Calculated properties

Task: estimate the HSE03 result for a substitutional Sn impurity at the Sb site in gallium(III) antimonide (GaSb) (1 of 16 replaced).
Answer: maximum spin magnetic moment on a single atom 0.067 Bohr magnetons

Task: estimate the rev-vdW-DF2 result for a two-dimensional structure of CdCl2-type cobalt dichloride in R-3m (number of layers: 1).
Answer: maximum spin magnetic moment on a single atom 2.482 Bohr magnetons

Q: What does DFT (LDA) give for Fe2CdSb2P6O24 in R-3?
A: The maximum spin magnetic moment on a single atom is 4.165 Bohr magnetons.

Task: estimate the DFT-r2SCAN result for a (1 1 0)-oriented surface of CuNiO4 in Imma (d_slab = 4.0 Å).
Answer: maximum spin magnetic moment on a single atom 0.371 Bohr magnetons

Task: estimate the DFT-r2SCAN result for a two-dimensional structure of CdCl2-type nickel dichloride (N = 3 layers).
Answer: maximum spin magnetic moment on a single atom 1.599 Bohr magnetons

Q: What does DFT-PBEsol give for a substitutional N impurity at the O site (site 2 of 3) in B-tantalum(V) oxide in C2/c (5% N doping) (remark: doubtful)?
A: The maximum spin magnetic moment on a single atom is 0.459 Bohr magnetons.

Q: What does PBE+D3(BJ) give for a sheet of TiBr3 in P-1 (1 layer)?
A: The maximum spin magnetic moment on a single atom is 0.748 Bohr magnetons.

Q: What does r2SCAN+D3(BJ) give for VTiHf2O8 in P1?
A: The maximum spin magnetic moment on a single atom is 0.745 Bohr magnetons.

Task: estimate the RPBE result for MnNa6Cl8 in Fm-3m.
Answer: maximum spin magnetic moment on a single atom 4.375 Bohr magnetons

Task: estimate the DFT-PBE result for a (1 1 0)-oriented surface of half-Heusler PtMnSb (d_slab = 6.6 Å).
Answer: maximum spin magnetic moment on a single atom 3.910 Bohr magnetons

Q: What does r2SCAN+rVV10 give for a two-dimensional structure of Sn2VS6 in C2/m (N = 2 layers)?
A: The maximum spin magnetic moment on a single atom is 1.171 Bohr magnetons.

Q: What does rSCAN give for a two-dimensional structure of tolbachite (cupric chloride) (N = 2 layers)?
A: The maximum spin magnetic moment on a single atom is 0.548 Bohr magnetons.